Calculations on monoclinic Zn₃Se₂S (Cc, monoclinic) with r²SCAN yield a high-frequency dielectric constant of 6.08, a phonon contribution to the static permittivity of 3.12, a refractive index n of 2.47, a birefringence of 0.002, a reflectance in the transparent region below the gap of 0.179 and a high-frequency polarizability α_∞ of 19.5 Å³ per formula unit.

With r2SCAN+U, we obtain for CrSnAsO6 (P42nm) (at 600 K) a phonon frequency below which 50% of the heat is carried for a grain size of 100 nm of 118 1/cm and a phonon frequency below which 90% of the heat is carried for a grain size of 100 nm of 282 1/cm.

Calculations on electrons in trigonal ordered CuIn₀.₅Ga₀.₅O₂ (P-3m1, trigonal) with r2SCAN with spin–orbit coupling (remark: The undoped crystal's own electrons and holes change the coefficient by 10 μV/K or more up to 10¹⁹ per cm³ at 900 K, and the second set's often at heavier doping and lower temperature too. Those values hang on the gap, and on giving electrons and holes the same relaxation time. r2SCAN usually makes a gap too narrow. HSE06 gives these bands a gap of 1.86 eV) yield an absolute Seebeck coefficient S(T = 300 K) at doping level N = 1e+18 cm⁻³ of -401 uV/K, an absolute Seebeck coefficient S(T = 300 K) at doping level N = 1e+19 cm⁻³ of -210 uV/K and an absolute Seebeck coefficient S(T = 300 K) at doping level N = 1e+20 cm⁻³ of -67 uV/K.

With r²SCAN, we obtain for monoclinic LiSr₃IrO₆ (C2/c, monoclinic) a calculated smallest direct gap of 0.40 eV.